First-principles data

r2SCAN+rVV10 gives the ligand transfer F* + Si(CH3)4 → CH3* + SiF(CH3)3, which hands CH3 to a top Zr atom (originally bonded to 5 F and 3 O) on fluorine-terminated m-ZrO2(-111) with a F surface density of 18.0 nm⁻² (1.33 nm² supercell) (remark: other bonds change too; the starting site has a lower form; the surface is metastable, as it has a lower form) a QTAIM charge of the reacting Zr atom in the transition state of 2.65 e, a QTAIM charge of the reacting F atom in the transition state of -0.76 e, a QTAIM charge of the reacting Si atom in the transition state of 2.83 e and a QTAIM charge of the reacting C atom in the transition state of -0.37 e.